{"formula": "c-boron nitride", "case": "Ni interstitial, net charge: +2, number of unpaired electrons: 2", "xc": "r2SCAN", "Ni-B bond length (4 nearest B atoms) [angstrom]": 1.80, "Ni-N bond length (6 nearest N atoms) [angstrom]": 1.91}